Calculated properties

Formula & Case & Method & Remark & Core-level Al 2p3/2 binding-energy shift (relative to the substrate's own line) [eV] & Initial-state part of the Al 2p3/2 shift (relative to the substrate's own line) [eV] & Final-state (screening) part of the Al 2p3/2 shift (relative to the substrate's own line) [eV] \\
\hline
bare α-Al2O3(0001) & surface Al atom (bonded to 3 O, and to N of the adsorbate; 0.3 Å above the adsorbate-free surface's top heavy atom; one of 3 alike) beside intact adsorbed Zr(NMe2)4, coverage 0.73 per nm² & r2SCAN ΔSCF on r2SCAN+rVV10 geometries & its lab check passed, but had no case like this & -0.65 & -0.78 & 0.13 \\